DFT results

formula; system; theory; remark; result
clean Cu(111) surface; "reaction Ru(tmm)(CO)3 → Ru(tmm)(CO)2* + CO* (Ru(tmm)(CO)3 = tricarbonyl(trimethylenemethane)ruthenium) at a full inhibitor layer of imidazole (bound by imidazole → C3H3N2* + ½ H2; 6.1 per nm²), less one molecule per cell,, 1.48 nm² of surface per supercell"; r2SCAN+rVV10; "not checked against measurements; an unconfirmed saddle"; "E_TS − E(separated reactants) 1.47 eV; transition-state energy relative to the adsorbed state 2.06 eV; ΔE_TS = E_TS(with inhibitor) − E_TS(without inhibitor), best site on each surface 2.09 eV"
amorphous SiO2 with 4.1 OH per nm²; "reaction O-H* + ZrCp(NMe2)3 → O-Zr(C5H5)(NMe2)2* + HNMe2 (ZrCp(NMe2)3 = (cyclopentadienyl)tris(dimethylamido)zirconium) at a full inhibitor layer of (dimethylamino)trimethylsilane (bound by SiMe3(NMe2) + H* → SiC3H9* + C2H7N; 2.8 per nm²), less one molecule per cell,, 1.45 nm² cell"; ωB97M-V//r2SCAN+rVV10; "not checked against measurements; an unconfirmed saddle; one patch of a glass that a learned potential made; the slab has a lower form"; "E_TS − E(separated reactants) -0.68 eV; transition-state energy relative to the adsorbed state 0.15 eV"
clean W(110) surface; "reaction MoO2Br2 → MoO2Br* + Br* at a full inhibitor layer of bis(dimethylamino)dimethylsilane (bound by SiMe2(NMe2)2 → SiC4H12N* + C2H6N*; 1.3 per nm²), less one molecule per cell,, 1.48 nm² of surface per supercell"; rev-vdW-DF2//r2SCAN+rVV10; "not checked against measurements; an unconfirmed saddle; other bonds change too"; "E_TS − E(separated reactants) -4.32 eV; ΔE_TS = E_TS(with inhibitor) − E_TS(without inhibitor), best site on each surface 0.71 eV"
bare Ru(0001); "reaction HfCp(NMe2)3 → C11H22HfN3* + H* (by C-H scission; HfCp(NMe2)3 = (cyclopentadienyl)tris(dimethylamido)hafnium) at a full inhibitor layer of 1-octanethiol (bound by OctSH → C8H17S* + ½ H2; 5.7 per nm²), 1.57 nm² cell"; r2SCAN+rVV10; "not checked against measurements; from a constrained structure, not a true saddle; the inhibitors move aside, over an unknown barrier"; "E_TS − E(separated reactants) 6.95 eV; transition-state energy relative to the adsorbed state 7.48 eV; ΔE_TS = E_TS(with inhibitor) − E_TS(without inhibitor), best site on each surface 10.00 eV"
amorphous HfO₂ film surface with an areal OH density of 6.7/nm²; "reaction O-H* + HfCp(OMe)3 → O-Hf(C5H5)(OMe)2* + MeOH (HfCp(OMe)3 = (cyclopentadienyl)trimethoxohafnium) at a full inhibitor layer of butanethiol (bound by BuSH + OH* → C4H9S* + H2O; 3.3 per nm²), less one molecule per cell,, 1.19 nm² of surface per supercell"; HSE06-D3(BJ)//r2SCAN+rVV10; "not checked against measurements; one patch of a glass that a learned potential made"; "E_TS − E(separated reactants) -0.88 eV; transition-state energy relative to the adsorbed state 0.66 eV; ΔE_TS = E_TS(with inhibitor) − E_TS(without inhibitor), best site on each surface 1.06 eV; reaction energy from the separated reactants to the adsorbed products -1.21 eV; overall energy change of reaction from isolated reactants to isolated products -0.77 eV"
bare TiN(100); "reaction [C4H9S]* + MoO2(acac)2 → acac* + [C4H9S]MoO2(acac) (MoO2(acac)2 = bis(acetylacetonato)dioxomolybdenum) at a full inhibitor layer of butanethiol (bound by BuSH → C4H9S* + ½ H2; 5.6 per nm²), 1.78 nm² cell"; r2SCAN+rVV10; "not checked against measurements; from a constrained structure, not a true saddle; its electronic state is in doubt; the reference layer relaxed to a lower form"; "E_TS − E(separated reactants) 5.71 eV; transition-state energy relative to the adsorbed state 6.33 eV"